First-principles data

* S site substituted by NO in free-standing 2D 1T-SnS2: r2SCAN+rVV10 (remark: not checked against measurements) formation energy when neutral (from N2 gas, O2 gas and α-S) 0.58 eV
* out-diffusion of Cl at the hexagonal MoSi2(10-11) surface terminated by Si, 1.4 at./nm² of Cl, subsurface-to-surface migration between the most stable sites, starting depth up to 2.15 Å: r2SCAN+rVV10 on rescaled rev-vdW-DF2 geometries (remark: not checked against measurements; metastable, as a structure with a displaced host atom lies over 1 eV lower; a lower route may have been missed; the saddle leads to a state with a displaced host atom; not the effective barrier, as the route passes a lower minimum that would trap the atom) energy of the saddle point relative to the starting site (without zero-point energy) 0.18 eV
* a Ga dangling bond (backed by three N) with added F near the interface of Si3N4 on the polar faces of Al0.25Ga0.75N, 0.6 Å into the Al0.25Ga0.75N from interface 1, the metal face, (0001), of Al0.25Ga0.75N against Si3N4: HSE (remark: one site in one model; the defect moves or rebonds away from this site; the site was built around H, so may be tight; a lower structure may be missing; the passivant also bonds to other atoms; not checked against measurements) binding energy (positive if bound) relative to a free F atom (Fermi level at the CBM of Al0.25Ga0.75N) 4.85 eV
* wurtzite ZnS with Ca on 4.17% of the cation sites, stress-free, one quasi-random Zn46Ca2S48 cell: HSE (remark: not checked against measurements) electromechanical coupling kt² 0.6 %
* MoOCl(ads) → MoO(ads) + Cl(ads) on Mo3Si(110) (Si termination, Si precoverage 14.8 nm⁻²), supercell area of 1.35 nm²: harmonic transition-state theory on optB88-vdW//rev-vdW-DF2 (remark: the same calculation in rev-vdW-DF2 missed its lab check on clean surfaces' barriers; an adsorbed state may be short-lived; the layer has a lower arrangement that the search missed; the surface itself rearranges) log10 of the forward rate constant in s⁻¹ (200 °C) 7.2, log10 of the forward rate constant in s⁻¹ (300 °C) 8.1, log10 of the forward rate constant in s⁻¹ (400 °C) 8.7
* hydroxylated β-Ga2O3(010) surface with 5.8 terminal and 5.8 bridging OH groups per nm², surface O atom (bonded to 2 Ga, and to Ti of the adsorbate; 1.6 Å below the adsorbate-free surface's top heavy atom) beside the adsorbed product of the step O-H* + Ti(NMe2)4 → O-Ti(NMe2)3* + HNMe2, coverage = 0.73/nm2: HSE06 ΔSCF on r2SCAN+rVV10 geometries (remark: its lab check passed, but had no case like this; the product may have lower forms) core-level O 1s binding energy (from the vacuum level of the adsorbate-free surface, calibrated to one measured line) 535.05 eV, core-level O 1s binding-energy shift (relative to the substrate's own line) -0.71 eV
* m-hafnium(IV) oxide, S–Y complex (S_O–Y_Hf), charge -1, on the O site with 3 Hf at 2.04 to 2.14 Å, atom: Y with 6 O at 2.16 to 2.36 Å and 1 S at 2.67 Å, part of the defect: r²SCAN Bader charge of Y (ground state) 2.19 e
* vapor-phase conversion of Ir(CH2CHCH2)(CO)3 into IrH(CH2CHCH2)I(CO)3 via HI oxidative addition: PW6B95-D3(BJ)//ωB97X-D3(BJ) (remark: the same calculation in ωB97M-V missed its lab check on transition metals' reaction enthalpies; the path may end in a higher isomer of the product) reaction enthalpy at 298 K -62.6 kJ/mol